DFT results

At the PBEsol+DMFT level, Hf2MnIn in P4/mmm, no. 123 shows a largest screened d-shell local moment in the paramagnetic phase of 0.170 Bohr magnetons, a maximum instantaneous local moment of a d shell of 1.780 Bohr magnetons and a quasiparticle mass enhancement of 1.117.
According to PBEsol+DMFT, Ni2CuIn in P4/mmm, no. 123 has a largest screened d-shell local moment in the paramagnetic phase of 0.061 Bohr magnetons, a maximum instantaneous local moment of a d shell of 0.967 Bohr magnetons and a quasiparticle mass enhancement of 1.355.
At the PBEsol+DMFT level, CsCuBr3 in P63/mmc, no. 194 shows a largest screened d-shell local moment in the paramagnetic phase of 0.033 Bohr magnetons, a maximum instantaneous local moment of a d shell of 0.303 Bohr magnetons and a quasiparticle mass enhancement of 1.003.
According to PBEsol+DMFT, CoNi in Pnma, no. 62 has a largest screened d-shell local moment in the paramagnetic phase of 1.075 Bohr magnetons, a maximum instantaneous local moment of a d shell of 1.692 Bohr magnetons and a quasiparticle mass enhancement of 2.609.
According to PBEsol+DMFT, W2VSe4Te2 in P3m1, no. 156 has a largest screened d-shell local moment in the paramagnetic phase of 0.808 Bohr magnetons, a maximum instantaneous local moment of a d shell of 2.030 Bohr magnetons and a quasiparticle mass enhancement of 1.622.
At the PBEsol+DMFT level, Ti2Cr2N3 in I4/mmm, no. 139 shows a largest screened d-shell local moment in the paramagnetic phase of 1.161 Bohr magnetons, a maximum instantaneous local moment of a d shell of 2.270 Bohr magnetons and a quasiparticle mass enhancement of 2.267.
At the PBEsol+DMFT level, RuIrCo4 in C2/m shows a largest screened d-shell local moment in the paramagnetic phase of 1.197 Bohr magnetons, a maximum instantaneous local moment of a d shell of 1.789 Bohr magnetons and a quasiparticle mass enhancement of 2.660.
At the PBEsol+DMFT level, Ca2Ni6SnC in R-3m, no. 166 (biaxial ε∥ = -2.4%, (0001) plane) shows a largest screened d-shell local moment in the paramagnetic phase of 0.045 Bohr magnetons, a maximum instantaneous local moment of a d shell of 0.980 Bohr magnetons and a quasiparticle mass enhancement of 1.297.
At the PBEsol+DMFT level, TiVSn2S8 in P-3m1, no. 164 shows a largest screened d-shell local moment in the paramagnetic phase of 1.011 Bohr magnetons, a maximum instantaneous local moment of a d shell of 1.934 Bohr magnetons and a quasiparticle mass enhancement of 1.927.
According to PBEsol+DMFT, Hf4Mo in R-3m has a largest screened d-shell local moment in the paramagnetic phase of 0.082 Bohr magnetons, a maximum instantaneous local moment of a d shell of 1.704 Bohr magnetons and a quasiparticle mass enhancement of 1.025.
According to PBEsol+DMFT, Mn2NiGa3 in P4/mmm, no. 123 has a largest screened d-shell local moment in the paramagnetic phase of 2.426 Bohr magnetons and a maximum instantaneous local moment of a d shell of 2.887 Bohr magnetons.
According to PBEsol+DMFT, L21 Co2FeGa has a largest screened d-shell local moment in the paramagnetic phase of 2.600 Bohr magnetons and a maximum instantaneous local moment of a d shell of 2.801 Bohr magnetons.
According to PBEsol+DMFT, Zr2PdMn3Al2 in P3m1, no. 156 (ε_biax = +1.6% in the (10-10) plane, all other strains zero) has a largest screened d-shell local moment in the paramagnetic phase of 2.988 Bohr magnetons and a maximum instantaneous local moment of a d shell of 3.267 Bohr magnetons.
At the PBEsol+DMFT level, Fe4Co3PdB4 in Amm2, no. 38 shows a largest screened d-shell local moment in the paramagnetic phase of 1.045 Bohr magnetons, a maximum instantaneous local moment of a d shell of 2.002 Bohr magnetons and a quasiparticle mass enhancement of 2.079.
At the PBEsol+DMFT level, FeCu2Ga in P4/mmm, no. 123 (same cell size and shape as FeNi2Ga) shows a largest screened d-shell local moment in the paramagnetic phase of 1.465 Bohr magnetons, a maximum instantaneous local moment of a d shell of 2.101 Bohr magnetons and a quasiparticle mass enhancement of 4.052.
According to PBEsol+DMFT, MnV2S6 in C2/m, no. 12 has a largest screened d-shell local moment in the paramagnetic phase of 1.234 Bohr magnetons, a maximum instantaneous local moment of a d shell of 2.152 Bohr magnetons and a quasiparticle mass enhancement of 2.405.
At the PBEsol+DMFT level, Co6Ge5Al in Cmmm, no. 65 shows a largest screened d-shell local moment in the paramagnetic phase of 0.358 Bohr magnetons, a maximum instantaneous local moment of a d shell of 1.375 Bohr magnetons and a quasiparticle mass enhancement of 1.617.
According to PBEsol+DMFT, Sc4AgNi2Li in R-3m, no. 166 has a largest screened d-shell local moment in the paramagnetic phase of 0.057 Bohr magnetons, a maximum instantaneous local moment of a d shell of 1.024 Bohr magnetons and a quasiparticle mass enhancement of 1.069.
At the PBEsol+DMFT level, L10 FePt in P4/mmm, no. 123 (shear strain of +4.5% between the [110] and [001] directions) shows a largest screened d-shell local moment in the paramagnetic phase of 2.661 Bohr magnetons and a maximum instantaneous local moment of a d shell of 2.866 Bohr magnetons.
At the PBEsol+DMFT level, NiTe2 in P63/mmc, no. 194 shows a largest screened d-shell local moment in the paramagnetic phase of 0.067 Bohr magnetons, a maximum instantaneous local moment of a d shell of 0.991 Bohr magnetons and a quasiparticle mass enhancement of 1.182.
At the PBEsol+DMFT level, Au2Mn in I4/mmm, no. 139 shows a largest screened d-shell local moment in the paramagnetic phase of 3.901 Bohr magnetons and a maximum instantaneous local moment of a d shell of 3.988 Bohr magnetons.
At the PBEsol+DMFT level, LaNi5 in P6/mmm, no. 191 (same cell size and shape as PuNi5) shows a largest screened d-shell local moment in the paramagnetic phase of 0.173 Bohr magnetons, a maximum instantaneous local moment of a d shell of 1.029 Bohr magnetons and a quasiparticle mass enhancement of 1.736.
At the PBEsol+DMFT level, CuMn2InS4 in I-42m, no. 121 shows a largest screened d-shell local moment in the paramagnetic phase of 4.778 Bohr magnetons and a maximum instantaneous local moment of a d shell of 4.801 Bohr magnetons.
According to PBEsol+DMFT, CaPdSn2 in Cmcm, no. 63 (external pressure of 2 GPa) has a largest screened d-shell local moment in the paramagnetic phase of 0.000 Bohr magnetons, a maximum instantaneous local moment of a d shell of 0.659 Bohr magnetons and a quasiparticle mass enhancement of 1.004.